First-principles data

the reaction Zn(C2H5)* + RuCl4* → Zn(C2H5)Cl* + RuCl3* on Ru(0001) by rev-vdW-DF2 (remark: DFT didn't follow the whole path; a reactant or product has no intact minimum) => breaking Ru-Cl bond distance at the TS 2.28 Å, d(Zn–Cl) at the transition state for the incipient bond 3.59 Å, magnitude of the imaginary vibrational wavenumber at the saddle point, slab kept rigid 11 1/cm, transition-state net Bader charge of the adsorbate -0.64 e, ZPE difference between transition state and initial state -0.02 eV